First-principles data

| Formula | Symmetry | Method | Remark | Result |
|---|---|---|---|---|
| Pt2ZrSc | Fm-3m, cubic | DFT (r2SCAN) | - | atomic volume 18.2 A^3/atom |
| Ir2B | P2_1/m, monoclinic | DFT (r2SCAN) | - | atomic volume 12.4 A^3/atom |
| Pt2Co | P-3m1, trigonal | DFT (r2SCAN) | the magnetic order is undecided | maximum local magnetic moment 2.17 μ_B; spontaneous magnetization 0.73 T; absolute value of the spin polarization at E_F 52 %; FM stabilisation energy against the most favourable competing order 3 meV per magnetic atom |
| AlNiLiBr6 | P312, trigonal | DFT (r2SCAN) | the magnetic order is undecided | magnetic moment per atom 0.22 Bohr magnetons per atom |